DFT-r2SCAN predicts that Li3Cu13(211) surface [Im-3m, no. 229] has a surface energy of 1.48 J/m^2.